Q: What does HSE give for a vacancy of O next to interstitial H in monoclinic ZrO2 (space group P21/c) (charge -2, spin 1/2, on the O site with 4 Zr at a mean 2.21 Å, about C1 symmetry, nucleus: Zr with 1 H at 2.07 Å and 6 O at 2.07 to 2.31 Å, 3.27 Å from the atom with the most spin) (remark: hardly checked against measurements for such a metal; much of the isotropic part may be the PAW potential's error; the isotropic part is numerically unsure by about 3 MHz; the orbital term is left out, and may be large; the isotropic part lacks core polarization)?
A: The ⁹¹Zr principal hyperfine coupling constant of smallest magnitude is -0.47 MHz, the intermediate-magnitude principal value of the ⁹¹Zr hyperfine tensor is -6.76 MHz and the ⁹¹Zr principal hyperfine coupling constant of largest magnitude is 9.20 MHz.

Task: estimate the HSE result for a vacancy of O next to a vacancy of Zr in HfZrO4 (space group Pc) (polar orthorhombic phase, Hf and Zr in alternate (001) planes, charge -1, spin 1/2, on the O site with 1 Hf and 2 Zr at a mean 2.11 Å, about C1 symmetry, nucleus: Zr with 8 O at 2.04 to 2.73 Å, 2.73 Å from the atom with the most spin) (remark: this charge is never the stable one; the isotropic part is numerically unsure by about 3 MHz; the isotropic part lacks core polarization).
Answer: ⁹¹Zr principal hyperfine coupling constant of smallest magnitude 4.23 MHz, intermediate-magnitude principal value of the ⁹¹Zr hyperfine tensor 4.75 MHz and ⁹¹Zr principal hyperfine coupling constant of largest magnitude 5.28 MHz